(2×1) Si(001) at zero adsorbate coverage, reaction In(CH3)3(g) → In(CH3)2* + CH3* (dissociative adsorption; the two halves go to the two atoms of one dimer) at whichever two nearby dimer atoms give the lowest path (bare Si and bare Si), 2.36 nm² cell; rev-vdW-DF2//r2SCAN+rVV10 (remark: not checked against measurements); adsorption energy before reaction (negative if bound) -0.91 eV
β-Si3N4(0001) (NH2: 6.0 nm⁻², NH: 6.0 nm⁻²), etch step (*N)2(*NH)HfF + HF(g) → (*N)2HfF2···*NH2 (HF adding across the Hf-N back bond (to *NH); Hf in place of the reacting Si atom; the site also has a dative bond to *NH), 1.50 nm² cell; HSE06-D3(BJ)//r2SCAN+rVV10 with a ωB97M-V cluster correction (remark: not checked against measurements); adsorption energy before reaction (negative if bound) -0.67 eV; reaction energy (from the separated reactants to the product) -1.65 eV
ZnF2(110) facet, ligand transfer F* + SOCl2 → Cl* + SOFCl, which hands Cl to a top Zn atom (originally bonded to 5 F), 1.65 nm² cell; RPBE//r2SCAN+rVV10 (remark: not checked against measurements); adsorption energy before reaction (negative if bound) 0.21 eV; reaction energy (from the separated reactants to the separated products) 0.06 eV; reaction energy (from the separated reactants to the adsorbed products, before desorption) 0.59 eV; desorption energy of the gaseous product -0.53 eV; reaction energy (from the separated reactants to the separated products, in the surface's lowest form found) -0.07 eV
α-cristobalite SiO2(101) with 4.9 single silanols per nm², reaction O-H* + Ni(EtCp)2 → O-Ni(EtCp)* + EtCpH (first ligand exchange), 1.63 nm² cell; ωB97M-V//r2SCAN+rVV10 (remark: not checked against measurements); adsorption energy before reaction (negative if bound) -0.86 eV; reaction energy (from the separated reactants to the separated products) 0.21 eV; reaction energy (from the separated reactants to the separated products, at the best site found) 0.02 eV; reaction energy (from the separated reactants to the adsorbed products, before desorption) -0.51 eV; desorption energy of the gaseous product 0.72 eV
4H-SiC(000-1) surface with each topmost C atom terminated by one H atom, etch step (*Si)3CH + H2O(g) → (*Si)2CH2 + *Si(OH) (H2O breaking the C-Si back bond), 0.98 nm² cell; r2SCAN+rVV10 (remark: not checked against measurements; on the hexagonally stacked one of this polytype's two terraces); adsorption energy before reaction (negative if bound) -0.16 eV
Si0.5Ge0.5(100)-(2×1), with one F on each dimer atom, etch step F2(g) → F (on a further Ge and a further Si) + F (on the site's own Si), with the surface's Ge-Si parted (the first reaction of F2 near the Si-Ge dimer bond of (*Ge)2(*GeF)SiF), near the site: one Ge atom starts bonded to F at 1.74, Si at 2.40, Si at 2.41, Si at 2.46 Å, 1.22 nm² cell; RPBE//r2SCAN+rVV10 (remark: not checked against measurements; one random arrangement of the alloy); adsorption energy before reaction (negative if bound) 0.20 eV; reaction energy (from the separated reactants to the product) -6.00 eV
six-coordinate site of α-AlF3(01-12), ligand transfer F* + Si(CH3)3(NMe2) → NMe2* + SiF(CH3)3, which hands NMe2 to a top Al atom (originally bonded to 6 F), 1.92 nm² cell; RPBE//r2SCAN+rVV10 (remark: not checked against measurements); adsorption energy before reaction (negative if bound) 0.55 eV; reaction energy (from the separated reactants to the separated products) 0.62 eV; reaction energy (from the separated reactants to the adsorbed products, before desorption) 0.25 eV; desorption energy of the gaseous product 0.37 eV; reaction energy (from the separated reactants to the separated products, in the surface's lowest form found) 0.52 eV
(2×1) phase of Cl-covered Ge(001), reaction BH3(g) + Cl* → BH2* + HCl(g) (exchange with a surface group; the two bonds swap partners) at a surface Sn atom next to Ge, 2.56 nm² cell; HSE06-D3(BJ)//r2SCAN+rVV10 (remark: not checked against measurements); adsorption energy before reaction (negative if bound) -0.59 eV; reaction energy (from the separated reactants to the separated products) 0.23 eV
Ge(111) with a single hydrogen atom chemisorbed on each first-layer germanium atom, etch step (*Ge)SiH2Cl + H2O(g) → *GeH + SiH2Cl(OH)(g) (H2O breaking the last Si-Ge back bond), 1.25 nm² cell; HSE06-D3(BJ)//r2SCAN+rVV10 with a ωB97M-V cluster correction (remark: not checked against measurements); adsorption energy before reaction (negative if bound) -0.17 eV; reaction energy (from the separated reactants to the separated products) -0.49 eV; reaction energy (from the separated reactants to the adsorbed products, before desorption) -0.79 eV; desorption energy of the gaseous product 0.30 eV
pristine InAs(110) surface, etch step *InBr + Br2(g) → *InBr-Br + Br (on 1 As), where Br is shared with In (Br2 splitting its Br-Br bond; once the site has reacted with 1 Br2), 1.57 nm² cell; RPBE//r2SCAN+rVV10 (remark: not checked against measurements); adsorption energy before reaction (negative if bound) -0.21 eV
fully H-terminated diamond(111) (1 ML, one H per top-layer C), etch step (*C)3CH + CF3(g) → (*C)3C• + CHF3(g) (CF3• taking H), 0.88 nm² cell; r2SCAN+rVV10 (remark: not checked against measurements); adsorption energy before reaction (negative if bound) -0.20 eV; reaction energy (from the separated reactants to the separated products) -0.25 eV; reaction energy (from the separated reactants to the adsorbed products, before desorption) -0.55 eV; desorption energy of the gaseous product 0.30 eV
YF3(010) facet, ligand transfer F* + TiCl4 → Cl* + TiFCl3, which hands Cl to a top Y atom (originally bonded to 8 F), 1.66 nm² cell; r2SCAN+rVV10 (remark: not checked against measurements); adsorption energy before reaction (negative if bound) -1.07 eV; reaction energy (from the separated reactants to the separated products) -0.10 eV; reaction energy (from the separated reactants to the adsorbed products, before desorption) -1.20 eV; desorption energy of the gaseous product 1.11 eV
fluorinated (110) surface of rutile TiO2 carrying 5.2 F/nm² in terminal positions and 5.2 F/nm² in bridging positions, etch step *TiF + HCl(g) → *TiF-Cl + H (on 1 O) (HCl splitting its H-Cl bond), 1.15 nm² cell; r2SCAN+rVV10 (remark: not checked against measurements; sensitive to the slab's thickness; the surface is metastable, as it has a lower form); adsorption energy before reaction (negative if bound) -0.22 eV; reaction energy (from the separated reactants to the product) 1.09 eV
bare monoclinic HfO2(-111), ligand transfer O* + TaF5 → O-TaF4* + F*, which hands F to a top Hf atom (originally bonded to 6 O), 1.31 nm² cell; rev-vdW-DF2//r2SCAN+rVV10 (remark: not checked against measurements); adsorption energy before reaction (negative if bound) -3.01 eV; reaction energy (from the separated reactants to the product) -2.76 eV
bare GaN(10-10), reaction NH3(g) → NH2* + H* (dissociative adsorption; NH2 goes to the Ga atom and H to the N atom) at two top atoms that face each other across a trough (bare Ga and bare N), 1.32 nm² cell; RPBE//r2SCAN+rVV10 (remark: not checked against measurements); adsorption energy before reaction (negative if bound) -1.04 eV; reaction energy (from the separated reactants to the product) -1.09 eV
otherwise uncovered (110) surface of AlSb, reaction PH3(g) + CH3* → PH2* + CH4(g) (exchange with a surface group; the molecule's H atom bonds to the surface group's C atom, and the rest of the molecule stays on the surface) at a surface Al atom, a neighbouring Sb bears H, 1.61 nm² cell; RPBE//r2SCAN+rVV10 (remark: not checked against measurements); adsorption energy before reaction (negative if bound) -0.47 eV; reaction energy (from the separated reactants to the separated products) -0.33 eV; reaction energy (from the separated reactants to the adsorbed products, before desorption) -0.18 eV; desorption energy of the gaseous product -0.15 eV
clean bixbyite In2O3(111), ligand transfer O* + TaF5 → O-TaF4* + F*, which hands F to a top In atom (originally bonded to 5 O), 1.78 nm² cell; HSE06-D3(BJ)//r2SCAN+rVV10 (remark: not checked against measurements); adsorption energy before reaction (negative if bound) -2.85 eV
CaF2(111) facet, ligand transfer F* + TiCl4 → Cl* + TiFCl3, which hands Cl to a top Ca atom (originally bonded to 7 F), 1.52 nm² cell; r2SCAN+rVV10 (remark: not checked against measurements); adsorption energy before reaction (negative if bound) -1.15 eV; reaction energy (from the separated reactants to the separated products) -0.40 eV; reaction energy (from the separated reactants to the adsorbed products, before desorption) -1.55 eV; desorption energy of the gaseous product 1.14 eV
fluorinated β-Ga2O3(010) with 11.6×10¹⁴ F/cm², ligand transfer F* + TiBr4 → Br* + TiFBr3, which hands Br to a top Ga atom (originally bonded to 3 F and 2 O), 1.37 nm² cell; rev-vdW-DF2//r2SCAN+rVV10 (remark: not checked against measurements; the surface is metastable, as it has a lower form); adsorption energy before reaction (negative if bound) -1.22 eV; reaction energy (from the separated reactants to the separated products) -0.76 eV; reaction energy (from the separated reactants to the adsorbed products, before desorption) -1.07 eV; desorption energy of the gaseous product 0.30 eV
bare amorphous Al2O3, ligand transfer O* + NbCl5 → O-NbCl4* + Cl*, which hands Cl to a top Al atom (originally bonded to 3 O), 1.11 nm² cell; rev-vdW-DF2//r2SCAN+rVV10 (remark: not checked against measurements; a ligand has nearly transferred in the adsorbed state; one patch of a glass that a learned potential made); adsorption energy before reaction (negative if bound) -2.46 eV
HfF4(100) facet, ligand transfer F* + BCl3 → Cl* + BFCl2, which hands Cl to a top Hf atom (originally bonded to 6 F; already with 2 Cl in place of as many F), 1.52 nm² cell; r2SCAN+rVV10 (remark: not checked against measurements); adsorption energy before reaction (negative if bound) -0.32 eV
clean bixbyite Y2O3(111), ligand transfer O* + Hacnac → O-H* + acnac* (acnac = 4-iminopent-2-en-2-olate), which hands acnac to a top Y atom (originally bonded to 5 O), 1.94 nm² cell; HSE06-D3(BJ)//r2SCAN+rVV10 (remark: not checked against measurements); adsorption energy before reaction (negative if bound) -1.92 eV
pristine RuO2(110) surface, etch step CH3Cl(g) → CH3 (on 1 Ru) + Cl (on 1 Ru) (CH3Cl breaking its C-Cl bond), 1.18 nm² cell; rev-vdW-DF2//r2SCAN+rVV10 (remark: not checked against measurements; its electronic state is in doubt; r2SCAN+rVV10's magnetism here may be an artefact); adsorption energy before reaction (negative if bound) -1.00 eV; reaction energy (from the separated reactants to the product) -0.89 eV
F-terminated wurtzite ZnO(10-10) with 11.9 F/nm², ligand transfer F* + CH3COOH → CH3COO* + HF, which hands CH3COO to a top Zn atom (originally bonded to 4 F and 1 O), 1.34 nm² cell; r2SCAN+rVV10 (remark: not checked against measurements; the surface is metastable, as it has a lower form); adsorption energy before reaction (negative if bound) -1.36 eV; reaction energy (from the separated reactants to the separated products) -0.32 eV; reaction energy (from the separated reactants to the adsorbed products, before desorption) -0.91 eV; desorption energy of the gaseous product 0.58 eV; reaction energy (from the separated reactants to the separated products, in the surface's lowest form found) -0.44 eV
hydroxylated monoclinic ZrO2(-111), with 4.5 bridging OH per nm², reaction O-H* + SiH2Cl2 → O-SiH2Cl* + HCl (first ligand exchange), 1.33 nm² cell; rev-vdW-DF2//r2SCAN+rVV10 (remark: not checked against measurements); adsorption energy before reaction (negative if bound) -1.50 eV; reaction energy (from the separated reactants to the separated products) -0.80 eV
bare GaAs(110), reaction PH3(g) → PH2* + H* (dissociative adsorption; PH2 goes to the Al atom and H to the As atom) at two bonded surface atoms (bare Al and bare As), 1.35 nm² cell; HSE06-D3(BJ)//r2SCAN+rVV10 (remark: not checked against measurements); adsorption energy before reaction (negative if bound) -1.16 eV; reaction energy (from the separated reactants to the product) -0.89 eV
H-covered InN(000-1), reaction GeH4(g) + H* → GeH3* + H2(g) (exchange with a surface group; the molecule's H atom bonds to the surface group's H atom, and the rest of the molecule stays on the surface) at a surface N atom, H on three top atoms in four, 1.30 nm² cell; r2SCAN+rVV10 (remark: not checked against measurements); adsorption energy before reaction (negative if bound) -0.31 eV; reaction energy (from the separated reactants to the separated products) 0.14 eV; reaction energy (from the separated reactants to the adsorbed products, before desorption) 0.04 eV; desorption energy of the gaseous product 0.11 eV
MgF2(110) facet, ligand transfer F* + SOCl2 → Cl* + SOFCl, which hands Cl to a top Mg atom (originally bonded to 5 F), 1.58 nm² cell; RPBE//r2SCAN+rVV10 (remark: not checked against measurements); adsorption energy before reaction (negative if bound) -0.08 eV; reaction energy (from the separated reactants to the adsorbed products, before desorption) 0.95 eV; reaction energy (from the separated reactants to the separated products, in the surface's lowest form found) 1.12 eV
ScF3(100) at its fivefold site, ligand transfer F* + AlCl(CH3)2 → Cl* + AlF(CH3)2, which hands Cl to a top Sc atom (originally bonded to 5 F; already with 1 Cl in place of as many F), 1.62 nm² cell; RPBE//r2SCAN+rVV10 (remark: not checked against measurements); adsorption energy before reaction (negative if bound) -1.10 eV
GaF3(01-12) at its fivefold site, ligand transfer F* + HI → I* + HF, which hands I to a top Ga atom (originally bonded to 5 F), 2.01 nm² cell; RPBE//r2SCAN+rVV10 (remark: not checked against measurements); adsorption energy before reaction (negative if bound) -0.17 eV; reaction energy (from the separated reactants to the adsorbed products, before desorption) 0.52 eV; reaction energy (from the separated reactants to the separated products, in the surface's lowest form found) -0.06 eV
pristine GaAs(110) surface, reaction TiCl4 → TiCl3* + Cl* (dissociative adsorption), 1.35 nm² cell; rev-vdW-DF2//r2SCAN+rVV10 (remark: not checked against measurements); adsorption energy before reaction (negative if bound) -0.73 eV; reaction energy (from the separated reactants to the product) -0.81 eV
fluorinated rutile SnO2(110), with 9.3 F per nm², ligand transfer F* + Sn(acac)2 → acac* + SnF(acac), which hands acac to a top Sn atom (originally bonded to 5 O and 1 F), 1.29 nm² cell; r2SCAN+rVV10 (remark: not checked against measurements; a structure isn't fully relaxed; its electronic state is in doubt; sensitive to the slab's thickness); adsorption energy before reaction (negative if bound) -3.79 eV